Calculated properties

Task: estimate the CCSD(T)//ωB97X-D3(BJ) result for dissociative electron ionisation of an isolated GaBr3(CO) molecule into GaBr3⁺, neutral CO and 2 outgoing electrons (remark: not checked against measurements).
Answer: thermochemical threshold energy at 0 K 10.72 eV

Q: What does r²SCAN-D4//ωB97X-D3(BJ) give for the ionizing collision of an electron with a free CoFCl2 molecule producing CoFCl + Cl⁺ + 2e (remark: not checked against measurements)?
A: The thermochemical threshold energy at 0 K is 15.78 eV.

Q: What does r²SCAN-D4//ωB97X-D3(BJ) give for the gas-phase ion-pair dissociation e⁻ + TiF2Cl → TiFCl⁺ + F⁻ + e⁻ (remark: not checked against measurements; an electronic state is unsure)?
A: The thermochemical threshold energy at 0 K is 10.98 eV.

Q: What does ωB97M-V//ωB97X-D3(BJ) give for dissociative electron ionisation of an isolated C3F6 molecule into C2F3⁺, neutral CF3 and 2 outgoing electrons (parent molecule: hexafluoropropene) (remark: a ground state's spin is unsure)?
A: The thermochemical threshold energy at 0 K is 14.65 eV.

Task: estimate the B2GP-PLYP-D3(BJ)//ωB97X-D3(BJ) result for the gas-phase dissociative ionization e⁻ + TiMeCl3 → TiMeCl2 + Cl⁺ + 2 e⁻ (remark: not checked against measurements).
Answer: thermochemical threshold energy at 0 K 17.22 eV

Task: estimate the ωB97M-V//ωB97X-D3(BJ) result for the gas-phase electron–FeF2(CO)3 collision process yielding the FeF(CO)3⁺ fragment ion, a neutral F atom and 2 free electrons (remark: not checked against measurements).
Answer: thermochemical threshold energy at 0 K 11.60 eV

Task: estimate the CCSD(T)//ωB97X-D3(BJ) result for the ionizing collision of an electron with a free WHF molecule producing WF + H⁺ + 2e (remark: not checked against measurements).
Answer: thermochemical threshold energy at 0 K 16.66 eV

Q: What does CCSD(T)//ωB97X-D3(BJ) give for the process e⁻ + Al(SiCl3)Cl2 → AlCl2⁻ + SiCl3 (DEA, gas phase) (remark: not checked against measurements)?
A: The thermochemical threshold energy at 0 K is 0.71 eV.

Task: estimate the r²SCAN-D4//ωB97X-D3(BJ) result for the gas-phase ion-pair formation e⁻ + SeCl(OMe) → SeCl⁻ + OCH3⁺ (rearranged) + e⁻ (remark: not checked against measurements).
Answer: thermochemical threshold energy at 0 K 7.28 eV

Task: estimate the PBE0-D3(BJ)//ωB97X-D3(BJ) result for the gas-phase dissociative electron attachment e⁻ + RhOCl2 → RhOCl⁻ + Cl (remark: not checked against measurements).
Answer: thermochemical threshold energy at 0 K -0.04 eV

Q: What does PBE0-D3(BJ)//ωB97X-D3(BJ) give for the gas-phase dissociative ionization e⁻ + SiMe2(nPr) → SiMe2⁺ + nPr + 2 e⁻ (remark: not checked against measurements)?
A: The thermochemical threshold energy at 0 K is 10.21 eV.

Task: estimate the ωB97M-V//ωB97X-D3(BJ) result for the gas-phase dissociative electron attachment e⁻ + Rh(Me-amd)(CO) → Rh(CO)⁻ + Me-amd (Me-amd: N,N'-dimethylacetamidinato) (remark: not checked against measurements).
Answer: thermochemical threshold energy at 0 K 2.17 eV

Task: estimate the r²SCAN-D4//ωB97X-D3(BJ) result for the gas-phase ion-pair formation e⁻ + TiBr3 → TiBr2⁺ + Br⁻ + e⁻ (remark: not checked against measurements).
Answer: thermochemical threshold energy at 0 K 8.49 eV

Q: What does ωB97M-V//ωB97X-D3(BJ) give for the gas-phase dissociative ionization e⁻ + Se(NH2)(OiPr) → Se(OiPr)⁺ + NH2 + 2 e⁻ (remark: not checked against measurements)?
A: The thermochemical threshold energy at 0 K is 10.94 eV.

Task: estimate the CCSD(T)//ωB97X-D3(BJ) result for the gas-phase ion-pair formation e⁻ + SH(NMe2) → S(NMe2)⁺ + H⁻ + e⁻ (remark: not checked against measurements).
Answer: thermochemical threshold energy at 0 K 9.85 eV

Task: estimate the r²SCAN-D4//ωB97X-D3(BJ) result for the gas-phase dissociative electron attachment e⁻ + Ru(CO)4(SMe2) → Ru(CO)4⁻ + Me2S (remark: not checked against measurements).
Answer: thermochemical threshold energy at 0 K -0.95 eV

Task: estimate the B2GP-PLYP-D3(BJ)//ωB97X-D3(BJ) result for the gas-phase dissociative ionization e⁻ + TeMe(vinyl) → TeMe⁺ + C2H3 + 2 e⁻ (remark: not checked against measurements).
Answer: thermochemical threshold energy at 0 K 10.93 eV

Q: What does r²SCAN-D4//ωB97X-D3(BJ) give for the gas-phase dissociative electron attachment e⁻ + SiH2Et → SiHEt⁻ + H (remark: not checked against measurements)?
A: The thermochemical threshold energy at 0 K is 2.09 eV.

Task: estimate the ωB97M-V//ωB97X-D3(BJ) result for the gas-phase dissociative ionization e⁻ + TeCl(NMe2) → Te(NMe2) + Cl⁺ + 2 e⁻ (remark: not checked against measurements).
Answer: thermochemical threshold energy at 0 K 15.73 eV

Task: estimate the ωB97M-V//ωB97X-D3(BJ) result for the gas-phase dissociative ionization e⁻ + AlMe(iPr) → Al(iPr) + CH3⁺ + 2 e⁻ (remark: not checked against measurements).
Answer: thermochemical threshold energy at 0 K 11.54 eV

Q: What does ωB97M-V//ωB97X-D3(BJ) give for the electron-attachment-induced fragmentation of vapor-phase AsOCl2 into AsCl2⁻ and neutral O (remark: not checked against measurements; a ground state's spin is unsure)?
A: The thermochemical threshold energy at 0 K is 1.43 eV.

Task: estimate the ωB97M-V//ωB97X-D3(BJ) result for the gas-phase ion-pair formation e⁻ + ReO(OH) → Re(OH)⁺ + O⁻ + e⁻ (remark: not checked against measurements).
Answer: thermochemical threshold energy at 0 K 13.01 eV

Q: What does B2GP-PLYP-D3(BJ)//ωB97X-D3(BJ) give for the reaction CHBr(g) + e⁻ → CBr(g) + H⁻(g) (remark: not checked against measurements; a ground state's spin is unsure)?
A: The thermochemical threshold energy at 0 K is 2.81 eV.

Q: What does CCSD(T)//ωB97X-D3(BJ) give for the reaction SnBrI3(g) + e⁻ → SnBrI2(g) + I⁻(g) (remark: not checked against measurements)?
A: The thermochemical threshold energy at 0 K is -0.66 eV.

Task: estimate the ωB97M-V//ωB97X-D3(BJ) result for the reaction TeBr2(g) + e⁻ → TeBr(g) + Br⁻(g) (remark: not checked against measurements).
Answer: thermochemical threshold energy at 0 K -1.30 eV

Q: What does CCSD(T)//ωB97X-D3(BJ) give for the gas-phase dissociative ionization e⁻ + Si(O)MeF → SiOF⁺ + CH3 + 2 e⁻ (remark: not checked against measurements)?
A: The thermochemical threshold energy at 0 K is 13.78 eV.

Q: What does CCSD(T)//ωB97X-D3(BJ) give for the gas-phase dissociative electron attachment e⁻ + RuMeF → RuF⁻ + CH3 (remark: not checked against measurements)?
A: The thermochemical threshold energy at 0 K is 1.08 eV.

Q: What does ωB97M-V//ωB97X-D3(BJ) give for the gas-phase ion-pair dissociation e⁻ + PFBr2 → PBr2⁺ + F⁻ + e⁻ (remark: not checked against measurements)?
A: The thermochemical threshold energy at 0 K is 9.97 eV.

Q: What does ωB97M-V//ωB97X-D3(BJ) give for the ionizing electron–H2NCH2CH2NH2 collision yielding a rearranged NH2CH2CH2 cation, neutral NH2 and 2 free electrons in the gas phase (parent molecule: ethylenediamine)?
A: The thermochemical threshold energy at 0 K is 8.84 eV.

Q: What does PBE0-D3(BJ)//ωB97X-D3(BJ) give for the gas-phase ion-pair formation e⁻ + ZrCp(OH)3 → ZrCp(OH)2⁺ + OH⁻ + e⁻ (remark: not checked against measurements)?
A: The thermochemical threshold energy at 0 K is 9.24 eV.

Q: What does r²SCAN-D4//ωB97X-D3(BJ) give for the gas-phase dissociative ionization e⁻ + HfCp2(OH)2 → HfCp(OH)2⁺ + Cp + 2 e⁻ (remark: not checked against measurements)?
A: The thermochemical threshold energy at 0 K is 9.46 eV.

Q: What does r²SCAN-D4//ωB97X-D3(BJ) give for the gas-phase ion-pair formation e⁻ + RuO2I2 → RuOI2⁺ + O⁻ + e⁻ (remark: not checked against measurements)?
A: The thermochemical threshold energy at 0 K is 11.58 eV.